DFT results

[DFT (r2SCAN)] amorphous InGaZnO4 of low density (5.24 g/cm³), O atom (bonded to 1 In and 2 Zn; to 1 In, 2 Ga and 1 Zn without the defect; 2.81 Å from the defect) at an O vacancy (charge 0; the missing O was bonded to 2 In and 2 Zn; nearest metals In at 2.1 Å, In at 2.1 Å, Zn at 2.5 Å, Zn at 2.6 Å and Ga at 3.7 Å) (remark: not checked against measurements; a learned potential made the glass; includes a lasting rearrangement of the glass; with the core hole its sign may differ): initial-state chemical shift of the O 1s binding energy from its mean in the defect-free film = -0.27 eV, initial-state contribution to the O 1s binding energy shift, referenced to the same atom with no defect present = -0.24 eV